DFT results

We ran HSE06 with spin–orbit coupling on the SiGe (Ge fraction 0.875)/Si interface on Si0.25Ge0.75(001) and found that its conduction-band edge of Si above that of Si0.125Ge0.875 is -0.754 eV, its valence-band edge of Si0.125Ge0.875 above that of Si is 0.526 eV, its computed bandgap of Si0.125Ge0.875 is 0.856 eV and its computed bandgap of Si is 0.627 eV.
When a (100) slab of O4RbScSi (No. 82) is calculated with DFT (r2SCAN), the specific surface energy is 1.23 J m-2.
When Fm-3m RbBr(100) on P212121 Rb2S5(001) is calculated with r²SCAN+rVV10 with HSE06 band edges, the valence-band edge of RbBr above that of Rb2S5 is -1.33 eV and the conduction-band edge of RbBr above that of Rb2S5 is 1.27 eV.
When the Sb (01-12)–ML arsenene interface is calculated with r²SCAN+rVV10 with HSE06 band edges (remark: this method failed a lab check: a barrier's change between two contacts, against spectra), the n-SBH is 0.699 eV and the p-SBH is 1.41 eV.
When BaMoO3 (110) (Pm-3m)/Bi (0001) (R-3m) is calculated with r²SCAN+rVV10, the W_sep is 0.448 J m-2, the minimum atom–atom distance between film and substrate is 3.06 Å and the contact potential difference Φ(BaMoO3) − Φ(Bi) is -0.554 eV.
When GaP (001) covered by CoSi is calculated with r²SCAN with HSE06 band edges (remark: this method failed a lab check: a barrier's change between two contacts on one III–V crystal; this method failed a lab check: a barrier's change between two nitrides or other such compounds on Si or Ge), the n-SBH is 1.25 eV and the p-SBH is 0.987 eV.
When YPO4 (100) (I4_1/amd)/HgF2 (111) (Fm-3m) is calculated with r²SCAN+rVV10, the W_sep is 1.09 J m-2, the minimum atom–atom distance between film and substrate is 2.21 Å and the dipole potential step across the interface is -0.209 eV.
We ran r²SCAN+rVV10 on GaSb (110) (F-43m)/BaCu2Se2 (001) (Pnma) and found that its W_sep is 0.918 J m-2, its minimum atom–atom distance between film and substrate is 2.43 Å and its dipole potential step across the interface is -0.427 eV.
We ran r²SCAN+rVV10 with HSE06 band edges on 1L-WTeSe/1L-ZrS2 and found that its conduction-band edge of WTeSe above that of ZrS2 is 1.00 eV.
When MgCl2 (0001) (P-3m1) on MoS2 (0001) (P6_3/mmc) is calculated with r²SCAN+rVV10 with HSE06 band edges, the valence-band edge of MgCl2 above that of MoS2 is -3.28 eV and the conduction-band edge of MgCl2 above that of MoS2 is 2.28 eV.
We ran DFT (r2SCAN) on the Cu–Ru bimetal interface and found that its interfacial energy is 1.05 J m-2 and its work of separation W_sep is 3.36 J m-2.
When DyH2 (110) (Fm-3m)/GaN (11-20) (P6_3mc), fit 3 is calculated with r²SCAN+rVV10 (remark: this method failed a lab check: work of separation), the W_sep is 1.59 J m-2.